α-cristobalite SiO2(101) with a single-silanol density of 4.9 nm⁻², band of the Hf-Cl stretch of Cl bonded to Hf (one mode per cell) at the reacting site after the step La-O-H* + HfCl4 → La-O-HfCl3* + HCl (earlier: LaCp3 binds at O-H and loses Cp as CpH, then H2O replaces the grafted group's Cp with OH, releasing CpH (twice)), 1.6 nm² supercell by r2SCAN+rVV10 (remark: the product may have lower forms; less sure, as it couples to atoms that were held) → relative contribution of the named vibration to the band 72 %